Calculated properties

Rh3Pt2Ni (P3m1) by OFR2 (remark: not the ground state; doubtful: it includes the strain energy of another functional's geometry) -> formation energy 0.07 eV/atom
Mg2CoAl (P63/mmc) by r2SCAN -> formation energy -0.01 eV/atom
Hf3TiS4Se4 (P-3m1) by rev-vdW-DF2 -> formation energy -1.48 eV/atom
Ag7In (Fm-3m) by r2SCAN -> formation energy -0.03 eV/atom
Li8Cu (I4/mmm) by PET-OMat-S (machine-learned potential) -> formation energy 0.00 eV/atom
Mo3Se4 (R-3) by OFR2 (remark: doubtful: it includes the strain energy of another functional's geometry) -> formation energy -0.57 eV/atom
CsLiTeBr4Cl2 (C2) by MACE-MPA-0+D3(BJ) (machine-learned potential) -> formation energy -1.32 eV/atom
MgSnO3 (R32) by PBEsol+D3(BJ) -> formation energy -2.22 eV/atom
HgFeRh4Al2 (P4/mmm) by LDA (remark: doubtful: it includes the strain energy of another functional's geometry) -> formation energy -0.58 eV/atom
Si3C2 (I-4m2) by r2SCAN (remark: doubtful: it includes the strain energy of another functional's geometry) -> formation energy 0.68 eV/atom
Mg2CdSnSe4 (C2) by SevenNet-l3i5 (machine-learned potential) -> formation energy -0.79 eV/atom
TiNi4Al3 (I4/mmm) by MACE-MPA-0 (machine-learned potential) -> formation energy -0.61 eV/atom